Crystal; Symmetry; System; Functional; DFT-PBEsol per-axis ⟨u²⟩^(1/2) of Cu at T = 298 K [Å]
NaCuSe; P4/nmm; element: Cu; PBEsol, harmonic; 0.164
CsBi2CuS4; Cmcm; element: Cu; PBEsol, harmonic; 0.133
CsAc2CuS4; Cmcm; element: Cu; PBEsol, harmonic; 0.138
KLa2CuTeS3; Cmcm; element: Cu; PBEsol, harmonic; 0.143